Simulation summary

Q: What does r2SCAN meta-GGA give for L12 zirconium trialuminide (Pm-3m, #221)?
A: The electrical resistivity of a square nanowire 8 nm wide at 300 K (r2SCAN) is 21.8 micro-ohm cm.

Q: What does r2SCAN meta-GGA give for Th₂GeAs (P4/mmm, #123)?
A: The electrical resistivity of a square nanowire 8 nm wide at 300 K (r2SCAN) is 32.3 micro-ohm cm.

Task: estimate the r2SCAN meta-GGA result for the Rh-Ir-Zn-Al compound Rh₂IrZnAl₂ (P-3m1, #164).
Answer: electrical resistivity of a square nanowire 8 nm wide at 300 K (r2SCAN) 18.3 micro-ohm cm

Q: What does r2SCAN meta-GGA give for BaRuHgGe (barium ruthenium mercury germanide) (P4/nmm, #129)?
A: The electrical resistivity of a square nanowire 8 nm wide at 300 K (r2SCAN) is 79.2 micro-ohm cm.

Q: What does r2SCAN meta-GGA give for Li₂SrCu₂As₂ (lithium strontium copper arsenide) (R-3m, #166)?
A: The electrical resistivity of a square nanowire 8 nm wide at 300 K (r2SCAN) is 118.2 micro-ohm cm.

Q: What does r2SCAN meta-GGA give for Sc2OsIn (P4/mmm)?
A: The electrical resistivity of a square nanowire 8 nm wide at 300 K (r2SCAN) is 16.5 micro-ohm cm.

Q: What does r2SCAN meta-GGA give for the Os-Hf-Al compound Os₂HfAl (Fm-3m, #225)?
A: The electrical resistivity of a square nanowire 8 nm wide at 300 K (r2SCAN) is 29.3 micro-ohm cm.

Q: What does r2SCAN meta-GGA give for Ti₃B₄Sb (P-6m2, #187)?
A: The electrical resistivity of a square nanowire 8 nm wide at 300 K (r2SCAN) is 28.3 micro-ohm cm.

Task: estimate the r2SCAN meta-GGA result for TaBeB (P63/mmc).
Answer: electrical resistivity of a square nanowire 8 nm wide at 300 K (r2SCAN) 48.1 micro-ohm cm

Task: estimate the r2SCAN meta-GGA result for the Ca-Pd-Al compound Ca₂Pd₂Al (Immm, #71).
Answer: electrical resistivity of a square nanowire 8 nm wide at 300 K (r2SCAN) 12.3 micro-ohm cm

Task: estimate the r2SCAN meta-GGA result for LiPtTe (lithium platinum telluride) (F-43m, #216).
Answer: electrical resistivity of a square nanowire 8 nm wide at 300 K (r2SCAN) 34.0 micro-ohm cm

Task: estimate the r2SCAN meta-GGA result for YRhH (yttrium rhodium hydride) (P4/mmm, #123).
Answer: electrical resistivity of a square nanowire 8 nm wide at 300 K (r2SCAN) 8.3 micro-ohm cm

Task: estimate the r2SCAN meta-GGA result for LuCu₂Si₂ (lutetium copper silicide) (I4/mmm, #139).
Answer: electrical resistivity of a square nanowire 8 nm wide at 300 K (r2SCAN) 33.6 micro-ohm cm

Q: What does r2SCAN meta-GGA give for HfCuSiP (P4/nmm, #129)?
A: The electrical resistivity of a square nanowire 8 nm wide at 300 K (r2SCAN) is 44.4 micro-ohm cm.

Q: What does r2SCAN meta-GGA give for the Pd-In compound Pd₃In (Pm-3m, #221)?
A: The electrical resistivity of a square nanowire 8 nm wide at 300 K (r2SCAN) is 24.2 micro-ohm cm.

Task: estimate the r2SCAN meta-GGA result for VMoP₂ (vanadium molybdenum phosphide) (P-6m2, #187).
Answer: electrical resistivity of a square nanowire 8 nm wide at 300 K (r2SCAN) 21.0 micro-ohm cm

Task: estimate the r2SCAN meta-GGA result for the Nb-Re compound Nb₃Re (Fm-3m, #225).
Answer: electrical resistivity of a square nanowire 8 nm wide at 300 K (r2SCAN) 15.9 micro-ohm cm

Task: estimate the r2SCAN meta-GGA result for LaPd₂Si₂ (lanthanum palladium silicide) (I4/mmm, #139).
Answer: electrical resistivity of a square nanowire 8 nm wide at 300 K (r2SCAN) 17.9 micro-ohm cm

Q: What does r2SCAN meta-GGA give for HfGeTe (P4/nmm)?
A: The electrical resistivity of a square nanowire 8 nm wide at 300 K (r2SCAN) is 70.4 micro-ohm cm.

Task: estimate the r2SCAN meta-GGA result for the Sc-Ru-Pt compound Sc₂RuPt (Fm-3m, #225).
Answer: electrical resistivity of a square nanowire 8 nm wide at 300 K (r2SCAN) 26.9 micro-ohm cm

Q: What does r2SCAN meta-GGA give for LaRuSi₂ (lanthanum ruthenium silicide) (P2₁/m, #11)?
A: The electrical resistivity of a square nanowire 8 nm wide at 300 K (r2SCAN) is 58.2 micro-ohm cm.

Q: What does r2SCAN meta-GGA give for CaRhHgH (calcium rhodium mercury hydride) (P-6m2, #187)?
A: The electrical resistivity of a square nanowire 8 nm wide at 300 K (r2SCAN) is 18.6 micro-ohm cm.

Task: estimate the r2SCAN meta-GGA result for CaAl4 (I4/mmm).
Answer: electrical resistivity of a square nanowire 8 nm wide at 300 K (r2SCAN) 35.2 micro-ohm cm

Q: What does r2SCAN meta-GGA give for the Th-Ir-Be compound ThIr₂Be₂ (I4/mmm, #139)?
A: The electrical resistivity of a square nanowire 8 nm wide at 300 K (r2SCAN) is 19.2 micro-ohm cm.